Simulation summary

[r2SCAN] kesterite-type Cu₂ZnSnS₄, (112) surface (remark: may be polar): surface formation energy = 0.53 J m⁻²
[r2SCAN] Nb₄CrSi₃ in #140, (111) surface: surface formation energy = 2.39 J m⁻²
[r2SCAN+rVV10] SrCu₂Sb₂ in #129, (100) surface: surface formation energy = 0.81 J m⁻²
[r2SCAN] SrLaMgNbO₆ in #7, (001) surface: surface formation energy = 1.34 J m⁻²
[r2SCAN] Gd₆IrO₁₂ in #148, (0001) surface: surface formation energy = 0.87 J m⁻²
[r2SCAN] A15 Cr₃Si, (321) surface: surface formation energy = 2.47 J m⁻²
[r2SCAN+rVV10] AgMg₂AlS₄ in #31, (110) surface: surface formation energy = 0.60 J m⁻²
[r2SCAN] CaBe₂Se₃ in #9, (112̄) surface: surface formation energy = 0.43 J m⁻²